Calculated properties

H loss from cyclo[C(CH)CHCHCHCH]* to the surface, giving cyclo[C(C)CHCHCHCH]* + H*, on Ir(211); harmonic transition-state theory on optB88-vdW//rev-vdW-DF2 (remark: the same calculation in rev-vdW-DF2 missed its lab check on barriers); log₁₀ of the forward rate constant k$_f$ (s⁻¹) at 200 °C: 9.1; log₁₀ of the forward rate constant k$_f$ (s⁻¹) at 300 °C: 9.8; log₁₀ of the forward rate constant k$_f$ (s⁻¹) at 400 °C: 10.4; lg(k$_{rev}$/s⁻¹) at 300 °C, site-normalised, unit coverages: 5.1
pristine Ru(0001), O atom (in O2Ru; bonded to Ru) of reacted RuO4 (split into O2Ru (on Ru) and 2 × O (on Ru)), 0.99 nm⁻² coverage; r2SCAN on r2SCAN+rVV10 geometries (remark: other products may be lower); ground-state QTAIM charge of O: -0.64 e; Bader atomic charge q(O) in the core-hole final state, hole charge counted: -0.52 e; adsorbate Bader electron gain in the core-hole state (overstates charge transfer): 0.95
free pair of neutral nickel and bismuth atoms, lowest electronic state found, classical scattering, repulsive part of the potential, vs. center-of-mass energy; scalar-relativistic LDA (remark: not checked against measurements); transport cross section at 100 eV: 4.65 Å²; transport cross section at 300 eV: 3.04 Å²; transport cross section at 1000 eV: 1.71 Å²; transport cross section at 3000 eV: 0.950 Å²
L12 Al$_3$Lu; TASK (remark: not checked against measurements); spin-summed Fermi surface area: 22.2 Å⁻²; average carrier speed at the Fermi level: 11.5 ×10⁵ m/s; N(E$_F$): 0.236 states/(eV atom)
otherwise H-terminated Si(110), band of the Ge-H stretch of GeH3 bonded to Ge (one mode per cell) at the reacting site before the step GeH3* → GeH* + H2(g) (at two bonded surface atoms (Ge-GeH3 and Ge-H)), computational cell 1.3 nm² in area; rev-vdW-DF2; mean length of the bonds involved in the stretch: 1.537 Å
single P atom adsorbed on a suspended 2H-MoTe$_2$ monolayer; DFT-HSE06 (remark: such values missed their lab check); (2+/+) double donor level above the valence band: -0.29 eV; (2+/+) double donor level below the conduction band: 1.86 eV; position of the +2/+1 defect transition level relative to E$_{vac}$: -5.51 eV; (+/0) donor level above the valence band: 0.18 eV; (+/0) donor level below the conduction band: 1.39 eV; position of the +1/0 defect transition level relative to E$_{vac}$: -5.03 eV
baddeleyite-type HfO$_2$, migration of the iron interstitial, path: the lowest for long-range travel within one plane, charge 0; DFT-r2SCAN (remark: the supercell may bias an open shell's anisotropy; it may have changed its form; not checked against measurements); E$_m$ at +2% biaxial (001) in-plane strain: 2.126 eV
slab model of the orthorhombic Pbcn ZrO$_2$ (100) surface (free-standing, 4 cation layers), indices in the a, b, c = 5.0, 5.6, 5.2 Å setting, adsorbate-free; r2SCAN+rVV10 (remark: this method missed its lab check; the Pbcn crystal isn't quite a minimum; the film left that phase as it relaxed, and what it became depends on the search); percentage change from bulk in the separation of cation layers 1 and 2 (labelled from the surface inwards, mean of upper and lower faces): -12.6 %; percentage change from bulk in the separation of cation layers 2 and 3 (labelled from the surface inwards, mean of upper and lower faces): 10.1 %